{"compound": "short-circuited CoSi2(001)/Hf0.5Zr0.5O2(001)/CoSi2(001) capacitor with a ferroelectric Pca2_1 film and Si-terminated electrodes", "system": "8 cation planes thick, ordered alloy, fluorite-type CoSi2 strained to fit the film, abrupt single-domain model, polarization counted from cubic fluorite, with 1 O added for each outermost cation at its top interface", "method": "RPBE on r²SCAN+rVV10 geometries", "remark": "not checked against measurements; the electrode is strained by up to 5.1%; an electrode reconstructed", "difference in average electron barrier height of the two interfaces (polarization up minus down) [eV]": -0.13, "energy difference between polarization states (up minus down) [J/m²]": -0.20}
{"compound": "short-circuited TiN(111)/Hf0.5Zr0.5O2(001)/TiN(111) capacitor with a polar Pca2_1 film and Ti-terminated electrodes", "system": "8 cation planes thick, ordered alloy, rock-salt TiN strained to fit the film, abrupt single-domain model, polarization counted from cubic fluorite, with 1/2 F added for each outermost cation at its top interface", "method": "RPBE on r²SCAN+rVV10 geometries", "remark": "not checked against measurements; sensitive to spin", "difference in average electron barrier height of the two interfaces (polarization up minus down) [eV]": 0.30}
{"compound": "a shorted capacitor of polar (Pca21) Hf0.5Zr0.5O2 (001) between W(110) electrodes", "system": "8 cation planes thick, ordered alloy, bcc W strained to fit the film, abrupt single-domain model, polarization counted from cubic fluorite, with Pt in place of the metal of the electrode's first plane at its top interface", "method": "PBEsol on r²SCAN+rVV10 geometries", "remark": "not checked against measurements; an electrode reconstructed", "difference in average electron barrier height of the two interfaces (polarization up minus down) [eV]": 0.27, "energy difference between polarization states (up minus down) [J/m²]": -1.02}
{"compound": "short-circuited TiN(111)/Al0.67Sc0.33N(0001)/TiN(111) capacitor with a wurtzite film and Ti-terminated electrodes", "system": "8 cation planes thick, ordered alloy with zigzag chains of the rarer cation, rock-salt TiN strained to fit the film, single domain, with Y in place of all the outermost cations at its top interface", "method": "LDA on r²SCAN+rVV10 geometries", "remark": "not checked against measurements; the electrode is strained by up to 5.6%; an interface reacted; carriers spilled into the film in r2SCAN+rVV10, so barriers and fields reflect a pinned band edge, not the interface", "difference in average electron barrier height of the two interfaces (polarization up minus down) [eV]": 0.24}
{"compound": "short-circuited RuAl/KNbO3/RuAl (001) heterostructure with Ru-terminated RuAl and with KNbO3 in the tetragonal P4mm phase", "system": "16 cation-plane slab terminated by NbO2 at the bottom and KO at the top, RuAl electrodes (CsCl structure type) strained in-plane to the film, abrupt interfaces, single-domain polarization", "method": "r²SCAN+rVV10", "remark": "not checked against measurements; the electrode is strained by up to 5.8%; sensitive to the k-mesh; carriers spilled into the film in r2SCAN+rVV10, so barriers and fields reflect a pinned band edge, not the interface", "difference in average electron barrier height of the two interfaces (polarization up minus down) [eV]": 0.23}
{"compound": "short-circuited Pt(111)/Hf0.5Zr0.5O2(111)/Pt(111) capacitor with the film in the ferroelectric Pca2_1 phase", "system": "6 cation planes thick, ordered alloy, fcc Pt strained to fit the film, abrupt single-domain model, polarization counted from cubic fluorite, with 1/2 O added for each outermost cation at its top interface", "method": "LDA on r²SCAN+rVV10 geometries", "remark": "not checked against measurements; an electrode reconstructed", "difference in average electron barrier height of the two interfaces (polarization up minus down) [eV]": 0.28, "energy difference between polarization states (up minus down) [J/m²]": -0.58}
{"compound": "(111)-oriented polar orthorhombic Hf0.5Zr0.5O2 (space group Pca2_1) between short-circuited (0001)-oriented ruthenium electrodes", "system": "6 cation planes thick, ordered alloy, hcp Ru strained to fit the film, abrupt single-domain model, polarization counted from cubic fluorite, with Zn in place of all the outermost cations and 1 O removed for each outermost cation at its top interface", "method": "PBEsol on r²SCAN+rVV10 geometries", "remark": "not checked against measurements", "difference in average electron barrier height of the two interfaces (polarization up minus down) [eV]": -0.20, "energy difference between polarization states (up minus down) [J/m²]": -0.38}
{"compound": "a shorted capacitor of polar (Pca21) Hf0.5Zr0.5O2 (001) on Ti-ended TiN(111) and under Ir(111)", "system": "8 cation planes thick, ordered alloy, rock-salt TiN and fcc Ir strained to fit the film, abrupt single-domain model, polarization counted from cubic fluorite", "method": "r²SCAN+rVV10", "remark": "not checked against measurements; the top electrode is strained by up to 6.9%", "difference in average electron barrier height of the two interfaces (polarization up minus down) [eV]": 0.76, "energy difference between polarization states (up minus down) [J/m²]": -2.06, "top-electrode voltage that equalises the energies of the two polarisation states (to first order) [V]": 1.94}
{"compound": "a shorted capacitor of wurtzite Al0.67Sc0.33N (0001) between Mo(110) electrodes", "system": "8 cation planes thick, ordered alloy with zigzag chains of the rarer cation, bcc Mo strained to fit the film, abrupt single-domain model, with 1/3 N added for each outermost cation at its top interface", "method": "TASK on r²SCAN+rVV10 geometries", "remark": "not checked against measurements; an electrode reconstructed", "difference in average electron barrier height of the two interfaces (polarization up minus down) [eV]": 0.00}